gas-phase dissociation SeMe(tBu)⁻ (in loosely held pieces) → SeMe + tBu⁻ by ωB97M-V//ωB97X-D3(BJ) (remark: not checked against measurements; the ion is at best metastable) -> dissociation energy at 0 K 2.07 eV